Simulation summary

Formula; Space group; Theory; Energy of formation [eV per atom]
rhombohedral RbAtF2; R-3m, no. 166; DFT (r2SCAN); -2.02
NaBa2Cu3S5; C2/m; DFT (r2SCAN); -1.20
orthorhombic MgZr2In5; Pbam, no. 55; DFT (r2SCAN); -0.34
rhombohedral Y2Fe3Ni; R-3m, no. 166; DFT (r2SCAN); -0.06
orthorhombic SrCaZnSb2; Cmc21, no. 36; r2SCAN+rVV10; -1.01
CsZnF4; C2/c; DFT (r2SCAN); -2.36
orthorhombic Ca3BCNBr2; Pnma, no. 62; DFT (r2SCAN); -1.41
rhombohedral La2Zn12Al5; R-3m, no. 166; DFT (r2SCAN); -0.27
trigonal BaRuTeO6; P312, no. 149; DFT (r2SCAN); -1.71
tetragonal MoPt3; I4/mmm, no. 139; DFT (r2SCAN); -0.28
orthorhombic Mg2SnBi; Cmcm, no. 63; r2SCAN+rVV10; -0.11
tetragonal Ta2MnCoIr2Zn2; P-4m2, no. 115; DFT (r2SCAN); -0.41